Within r²SCAN+rVV10, GaEt3 adsorbed on bare MgO(100) (coverage 0.71 per nm², intact) is found to have an energy cost of deforming the surface to its adsorbed geometry of 0.23 eV, a molecular deformation energy on adsorption of 0.54 eV, an interaction energy of the strained adsorbate and surface in the distortion/interaction analysis of -2.24 eV and a nonlocal vdW term of the adsorption energy of -0.52 eV. Within r²SCAN+rVV10, MoF$_6$ on aminated m-HfO$_2$(001) (3.8 bridging NH$_2$ and 3.8 bridging OH per nm²) (coverage 0.95 per nm², intact) (remark: the surface is metastable, as it has a lower form; at best metastable, as a reacted form is lower in r2SCAN+rVV10) is found to have an energy cost of deforming the surface to its adsorbed geometry of 2.30 eV, a molecular deformation energy on adsorption of 3.37 eV, an interaction energy of the strained adsorbate and surface in the distortion/interaction analysis of -7.12 eV and a nonlocal vdW term of the adsorption energy of -0.51 eV. Within r²SCAN+rVV10, ZnEt2 on the adsorbate-free Nb(110) surface (coverage 0.81 per nm², intact) (remark: at best metastable, as a reacted form is lower in r2SCAN+rVV10) is found to have an energy cost of deforming the surface to its adsorbed geometry of 0.28 eV, a molecular deformation energy on adsorption of 1.33 eV, an interaction energy of the strained adsorbate and surface in the distortion/interaction analysis of -3.44 eV and a nonlocal vdW term of the adsorption energy of -0.51 eV. Ru(EtCp)2 adsorbed on fluorinated bixbyite Y2O3(111), with 3.1 bridging F per nm² (coverage 0.52 per nm², intact) was studied in r²SCAN+rVV10, where its energy cost of deforming the surface to its adsorbed geometry equals 0.11 eV, its molecular deformation energy on adsorption equals 0.07 eV, its interaction energy of the strained adsorbate and surface in the distortion/interaction analysis equals -1.50 eV and its nonlocal vdW term of the adsorption energy equals -0.65 eV.